Computed values

formula	symmetry	system	functional	remark	result
orthorhombic Ti$_{3}$Ir$_{2}$NiInAl$_{2}$(010) surface	Amm2	18.7 Å thin film	HSE12s	-	density of states within about 0.2 eV of the Fermi level 0.373 states/eV per atom
2H-Si(10-11) surface	-	10.3 Å film with H-terminated surfaces	hybrid DFT (HSE06)	-	ionization energy 4.99 eV
orthorhombic Ir$_{2}$Si(001) surface	Pnma	3.8 Å thin film	DFT (r2SCAN)	-	surface energy 2.33 J/m2
monoclinic MgPd$_{7}$Sb$_{2}$As$_{2}$(001) surface	C2/m	15.0 Å thin film	DFT (r2SCAN)	-	surface energy 1.16 J/m2
trigonal Au$_{7}$CuSn$_{8}$	P-3m1	neutral missing gold atom (v$_{\mathrm{Au}}$) (site 2 of 4), 48-atom cell, chemical potentials of the pure elements	r2SCAN+SOC	doubtful: it includes the strain energy of another functional's geometry	defect formation energy 0.89 eV
MgSc2Si2	P4/mbm	-	DFT (r2SCAN)	-	density 3.032 g/cm³; mean distance to the nearest neighbour 2.599 Å; lattice constant a 6.885 Å; lattice constant c 3.936 Å; mean distance from Si to its 9 nearest neighbours 2.764 Å
Ru2PdNiGe4	Pm	-	GAM	-	density of states within about 0.4 eV of the Fermi level 0.401 states/eV per atom
tetragonal La$_{5}$YAg$_{4}$(110) surface	P4/mmm	10.6 Å thin film	DFT (r2SCAN)	-	density of states within about 0.2 eV of the Fermi level 1.153 states/eV per atom
hexagonal Y$_{2}$AuCuSi$_{2}$	P-6m2	-	PET-MAD-S 1.6 (machine-learned potential)	-	lowest optical phonon at the zone centre (negative if imaginary) 61.56 cm⁻¹
trigonal ordered TaMoS$_{1.5}$Se$_{2.5}$	P3m1	neutral missing tantalum atom (v$_{\mathrm{Ta}}$) (next to 3 S and 3 Se), cell size N$_{atoms}$ = 36	r2SCAN+rVV10	-	mean outward shift of the defect site's first shell of neighbours 0.545 Å; largest shift of a host atom 1.618 Å
orthorhombic Ti$_{2}$N$_{2}$O(010) surface	Cmc2$_{1}$	12.0 Å thin film	DFT (r2SCAN)	-	electron affinity 2.48 eV
hexagonal Pd$_{2}$Sn(10-10) surface	P-62m	19.2 Å thin film	DFT-PBEsol	-	density of states within about 0.2 eV of the Fermi level 0.315 states/eV per atom
orthorhombic Nb$_{6}$Mo$_{5}$Cu(001) surface	Immm	6.7 Å thin film	DFT (r2SCAN)	-	mean distance to the nearest neighbour 2.717 Å; distance between the film's outermost nuclei 4.452 Å; shortest distance between two atoms 2.687 Å
MnCaCl6	C2, No. 5	sheet, 1 ML	hybrid DFT (HSE06)	-	electron affinity 6.12 eV
monoclinic Ag$_{4}$Cu	C2/c	-	r2SCAN+rVV10	-	density of states within about 0.2 eV of the Fermi level 0.249 states/eV per atom
cubic Ra$_{2}$CaWO$_{6}$	Fm-3m	-	DFT-PBEsol	-	lowest optical phonon at the zone centre (negative if imaginary) 61.52 cm⁻¹; mean electronic relative permittivity 4.597; long-wavelength refractive index (mean over directions) 2.144; birefringence (extraordinary less ordinary index) 0.000
monoclinic Zr$_{7}$C$_{3}$N$_{4}$	Cm	neutral missing carbon atom (v$_{\mathrm{C}}$) (site 1 of 3), 42-atom cell, chemical potentials of the pure elements	DFT (r2SCAN)	-	defect formation energy 1.84 eV
tetragonal Ca$_{2}$BiF	P4/nmm	-	DFT-PBEsol	-	lowest optical phonon at the zone centre (negative if imaginary) 46.58 cm⁻¹
tetragonal Mg$_{4}$Ga$_{2}$N(110) surface	I4$_{1}$/amd	6.0 Å thin film	hybrid DFT (HSE06)	-	density of states within about 0.2 eV of the Fermi level 0.294 states/eV per atom
monoclinic ZrPd$_{6}$Au$_{2}$	C2/m	neutral missing palladium atom (v$_{\mathrm{Pd}}$) (next to 3 Au and 9 Pd), cell size N$_{atoms}$ = 36	BEEF-vdW	-	density of states within about 0.4 eV of the Fermi level 0.546 states/eV per atom
MgYPt2Si2	P-3m1	(11-20) surface, 6.3 Å film	hybrid DFT (HSE06)	doubtful: it includes the strain energy of another functional's geometry	surface energy 1.56 J/m2
BaTiF6	Fm-3m	-	PET-MAD-S 1.6 (machine-learned potential)	-	volume 22.5 Å³/atom
monoclinic Fe$_{2}$PtPd	P2/m	gold-on-platinum substitution (Au$_{\mathrm{Pt}}$), site fraction 1/8	HSE03	-	density of states within about 0.4 eV of the Fermi level 0.424 states/eV per atom; spin polarisation near the Fermi level -56.94 %; net spin moment of the cell 57.76 μB; largest spin moment on one atom 3.438 μB
NbNi4	Imma	-	HSE12	-	computed band gap 0.00 eV
orthorhombic IrAsTe(010) surface	Pca2$_{1}$	12.3 Å thin film	TASK	-	electron affinity 4.00 eV
tetragonal Zr$_{4}$InGe	P4/mcc	-	MACE-MPA-0 (machine-learned potential)	-	shear modulus (Hill average) 44.28 GPa; Young's modulus (Hill average) 114.6 GPa; elastic constant C11 133.6 GPa; elastic constant C12 86.70 GPa; elastic constant C13 60.74 GPa; elastic constant C33 150.5 GPa
tetragonal Zr$_{4}$NiGa(100) surface	I422	13.3 Å thin film	DFT (r2SCAN)	-	surface energy 1.97 J/m2
rhombohedral Zr$_{2}$V$_{3}$W	R-3m	niobium-on-zirconium substitution (Nb$_{\mathrm{Zr}}$), doped with 12.5% niobium	HSE12s	-	density of states within about 0.4 eV of the Fermi level 1.180 states/eV per atom
Ti3TaC2N2	R-3m	V substituting for Ta, 1 in 4	MS-PBEl	doubtful: it includes the strain energy of another functional's geometry	substitution energy 0.34 eV
Pt9Sn2Bi	P4/mmm	neutral Sn-on-Pt antisite (site 3 of 4), 24-atom cell	DFT (r2SCAN)	-	mean outward shift of the defect site's first shell of neighbours -0.003 Å; largest shift of a host atom 0.165 Å
tetragonal CoGa$_{2}$(100) surface	I4/mmm	5.9 Å thin film	DFT-PBEsol	-	surface energy 1.45 J/m2
trigonal NbMo$_{2}$Se$_{2}$Te$_{4}$	P3m1	iodine-on-tellurium substitution (I$_{\mathrm{Te}}$) (site 3 of 4), site fraction 1/16	mBEEF	doubtful: the cells may differ in a second way, such as a distortion that only some of them made, so their differences needn't come from the stated change	density of states within about 0.4 eV of the Fermi level 0.407 states/eV per atom